hexagonal GdMgPt<sub>2</sub> [P6<sub>3</sub>/mmc, hexagonal] by PBE -> shear modulus 40.5 GPa, modulus of elasticity 108 GPa
hexagonal Tm<sub>3</sub>Lu<sub>3</sub>PtBi<sub>2</sub> [P-62m, hexagonal] by r2SCAN -> shear modulus 37.3 GPa, modulus of elasticity 95 GPa
monoclinic Ba<sub>2</sub>Ta<sub>4</sub>Se<sub>5</sub>S<sub>3</sub> [Cm, monoclinic] by r2SCAN+rVV10 -> shear modulus 38 GPa, modulus of elasticity 98 GPa
ThCr2Si2-type SrCo<sub>2</sub>Si<sub>2</sub> [I4/mmm, tetragonal] by r2SCAN -> shear modulus 67 GPa, modulus of elasticity 159 GPa
A15 V3Ga [Pm-3n], no spin by PBE -> shear modulus 16 GPa, modulus of elasticity 47 GPa
tetragonal Nb<sub>4</sub>NiSi [P4/mcc, tetragonal] by r2SCAN -> shear modulus 110 GPa, modulus of elasticity 280 GPa
rhombohedral Zn<sub>2</sub>W<sub>3</sub>O<sub>8</sub> [R3m, rhombohedral] by r2SCAN -> shear modulus 62 GPa, modulus of elasticity 165 GPa
hexagonal LiGdSi [P-62m, hexagonal] by PBE -> shear modulus 43 GPa, modulus of elasticity 104 GPa
tetragonal ThGa<sub>2</sub> [I4<sub>1</sub>/amd, tetragonal] by r2SCAN -> shear modulus 71 GPa, modulus of elasticity 172 GPa
Al6CrGeO11(OH)3 [P1] by r2SCAN+U -> shear modulus 150 GPa, modulus of elasticity 366 GPa
Y2AgAu [Fm-3m] by r2SCAN -> shear modulus 33 GPa, modulus of elasticity 87 GPa
TiTa2VC4 [I4/mmm] by r2SCAN -> shear modulus 226 GPa, modulus of elasticity 542 GPa
hexagonal Re<sub>3</sub>Ni<sub>4</sub>Ir [P-6m2, hexagonal] by r2SCAN -> shear modulus 109 GPa, modulus of elasticity 293 GPa
tetragonal HfVMoN [P4/nmm, tetragonal] by r2SCAN -> shear modulus 130 GPa, modulus of elasticity 329 GPa
hexagonal Rb<sub>2</sub>CrF<sub>6</sub> [P6<sub>3</sub>mc, hexagonal] by r2SCAN+rVV10 -> shear modulus 14 GPa, modulus of elasticity 35 GPa
monoclinic Na<sub>3</sub>(OH)<sub>2</sub>Br [P2<sub>1</sub>/m, monoclinic] by PBE -> shear modulus 3.3 GPa